Q: What does DFT-r2SCAN give for Sc₂Rh₂O₇ [#227]?
A: The nearest-neighbour bond length d(Rh–O) is 1.96 Å and the nearest-neighbour bond length d(Sc–O) is 2.12 Å.